Calculated properties

- Hg3SSe2 (Cmc21): PET-OMAD-S (machine-learned potential) compression modulus 52 GPa
- tetragonal La4Cu2O (I4/mmm): DFT (PBEsol) compression modulus 67 GPa
- monoclinic Hf2ZrS2Se4 (C2/m): MACE-MPA-0+D3(BJ) (machine-learned potential) compression modulus 35 GPa
- rhombohedral ordered Sr0.375Ca0.625 (R-3m): MACE-MPA-0 (machine-learned potential) compression modulus 15 GPa
- Sc3As2Te (C2/m): DFT (PBEsol) compression modulus 84 GPa
- monoclinic Cs4RhO4 (C2/m): MACE-MPA-0 (machine-learned potential) compression modulus 18 GPa
- ZrNbMn4 (P-3m1): DFT (PBEsol) compression modulus 223 GPa
- monoclinic Ga2S2Te (Cc): PET-OMAD-S+D3(BJ) (machine-learned potential) compression modulus 35 GPa